First-principles data

We ran HSE06 hybrid DFT on a (100)-oriented Zn$_2$CdSeTe$_2$ surface in I-4m2 (slab thickness = 10.7 Å) and found that its computed minimum direct band gap is 2.096 eV. When the (110) facet of magnesium boron nitride (Mg$_3$BN$_3$) in P4/mmm (slab thickness = 6.5 Å) is calculated with r2SCAN meta-GGA, the IP is 3.97 eV. We ran r2SCAN meta-GGA on a (110)-oriented AlY$_3$N surface in Cmcm (slab thickness = 6.8 Å) and found that its density of states N(E) averaged over approximately E$_F$ ± 0.4 eV is 0.714 states/eV per atom. We ran r2SCAN+D3(BJ) on O$_{i}$ (q = 0) in CdCaI$_4$ in C2/m (36-atom supercell) and found that its maximum atomic displacement in the host lattice is 0.885 angstrom. We ran r2SCAN+D3(BJ)-ATM on Mo$_{Al}$ in B3 aluminum antimonide (on 1 of 16 sublattice sites) and found that its total spin magnetic moment of the cell is 1 Bohr magnetons and its highest spin moment of any atom is 0.909 Bohr magnetons. We ran HSE06 hybrid DFT on a (110)-oriented Ir$_5$WV$_4$ surface in P4/mmm (slab thickness = 3.9 Å) and found that its E$_{vac}$ − E$_F$ is 4.69 eV. When Mg substituting for Bi in Bi2Ge3O9 in P63/m (1 in 4) is calculated with r2SCAN+rVV10 (remark: doubtful: the moment doesn't fit the electron count, so bands are partly filled on this k-mesh), the total spin magnetic moment of the cell is 0.778 Bohr magnetons and the highest spin moment of any atom is 0.129 Bohr magnetons. When a two-dimensional (2D) nanosheet of AcFI$_2$ is calculated with HISS, the computed widest gap in the density of states around E$_F$ is 4.811 eV and the computed E$_{gap}$ (HOMO-LUMO) is 4.811 eV.